Calculated properties

## C2 Hf1 N4 (space group Pbcn, orthorhombic)
HSE results
atomic volume: 16.5 Å^3/atom

## Cu2 H1 Pd2 (space group P4/mmm, tetragonal)
r²SCAN results
modulus of rigidity: 59 GPa
Young's modulus of elasticity: 159 GPa

## NaInSi2O6 pyroxene, neutral O monovacancy, O-rich regime
r²SCAN results
formation energy: 5.25 eV

## BeCdSi2P4 (space group I-4)
r²SCAN results
remark: no self-trapped carrier was found
E_ST (hole): 0.00 eV

## Al1 K1 Mo2 O8 (space group P-3m1, trigonal)
HSE results
theoretical E_g^dir: 5.40 eV

## Mn1 Si6 V2 (space group C222, orthorhombic)
r²SCAN results
ΔE_f: -0.36 eV atom⁻¹

## Co1 Fe6 Ge1 (space group R-3m, rhombohedral)
r²SCAN results
maximum local magnetic moment: 2.86 μ_B
magnetic polarization J: 2.12 T
magnitude of the spin polarisation of the Fermi-level density of states: 22 %
energy by which FM order is favored over the best competing order: 161 meV per magnetic atom

## Hf3 Mg1 N4(100) (space group I4/mmm, tetragonal)
r²SCAN results
remark: on (100), C next to Hf, H to N
dissociative chemisorption energy of CH4 with fragments on neighbouring sites at the r²SCAN level: 0.69 eV

## MgPt6Cu (space group Fm-3m)
r²SCAN results
bulk modulus: 224 GPa

## wurtzite GaAs (space group P63mc), (10-13) surface
r²SCAN results
surface energy: 0.79 J m-2
experiment: GaAs (F-43m): surface energy 0.87 J/m² ((110) face, fracture energy, fracture experiments)

## Mg26HgSe27 (space group Fm-3m)
HSE results
theoretical band gap: 2.14 eV

## Hf1 Li2 N2 (space group P-3m1, trigonal)
r²SCAN results
theoretical density: 7.40 g/cm^3
decomposition energy ΔE_d (compound minus competing phases): -111 meV/atom
cohesive energy per atom: 5.20 eV atom⁻¹